Computed values

trigonal ordered In0.5Al0.5P (P3m1, trigonal) (on the lattice of GaAlP2) was studied in mBJ, where its orientationally averaged effective hole mass (harmonic average) equals 0.417 m_e.